DFT results

Within r2SCAN ΔSCF on r2SCAN+rVV10 geometries, a surface Si atom (bonded to 3 Si, and to Cl of the adsorbate; 1.2 Å below the adsorbate-free surface's top heavy atom) beside reacted HfCl4 (split into Cl3Hf (on Si) and Cl (on Si)) on bare Si(111), with adatoms and rest atoms (2×2) (adsorbed at a surface density of 0.65 × 10¹⁴ per cm²) (remark: its lab check passed, but had no case like this; the real surface's full reconstruction is left out; other products may be lower) is found to have a BE(Si 2p3/2) relative to E$_{vac}$ of the surface prior to adsorption (single-line experimental calibration) of 105.00 eV, a silicon 2p3/2 core-electron binding energy shift (ΔCEBE) from the same level in the substrate of 0.93 eV, an initial-state term of ΔE$_B$(Si 2p3/2) relative to the substrate line of 0.66 eV and a Si 2p3/2 final-state shift vs. the substrate line of 0.27 eV.